{"compound": "PtZn8", "space_group": "I4/mmm", "method": "DFT (r2SCAN)", "calculated bandgap [eV]": 0.00}
{"compound": "WTiO4", "system": "film with its surfaces parallel to the (110) planes, about 7 Å thick ({100} on the underlying tetragonal axes), with Se for the outermost O", "method": "hybrid DFT (HSE06)", "calculated bandgap [eV]": 0.62}
{"compound": "(101) Hf5MoRu4 surface", "space_group": "P4/mmm", "system": "12.6 Å film", "method": "BEEF-vdW", "calculated bandgap [eV]": 0.00}
{"compound": "Zr2PtS6", "space_group": "C2/m", "method": "HSE06+D3(BJ)", "calculated bandgap [eV]": 2.01}
{"compound": "(110) VW8 surface", "space_group": "I4/mmm", "system": "6.6 Å film", "method": "HSEsol", "calculated bandgap [eV]": 0.00}
{"compound": "Mn5Si", "space_group": "P4/mmm", "method": "DFT-LDA", "calculated bandgap [eV]": 0.00}
{"compound": "ScPt4Al3", "space_group": "R-3m", "method": "hybrid DFT (HSE06)", "calculated bandgap [eV]": 0.00}
{"compound": "(101) Sr2Pd surface", "space_group": "I4/mcm", "system": "12.7 Å film", "method": "DFT-LDA", "calculated bandgap [eV]": 0.00}
{"compound": "SrPdAl3", "system": "film with its surfaces parallel to the (100) planes, about 13 Å thick, with Mg for the outermost Al", "method": "hybrid DFT (HSE06)", "calculated bandgap [eV]": 0.00}
{"compound": "Y3Pt2Ni", "system": "(110) film, about 12 Å thick ({110} on the underlying cubic axes)", "method": "DFT (r2SCAN)", "calculated bandgap [eV]": 0.00}
{"compound": "InGa2Sc3N6", "space_group": "Amm2", "method": "hybrid DFT (HSE06)", "calculated bandgap [eV]": 1.42}
{"compound": "(010) ordered Mg0.5Hg0.5S surface", "space_group": "Cm", "system": "6.2 Å film", "method": "hybrid DFT (HSE06)", "calculated bandgap [eV]": 2.77}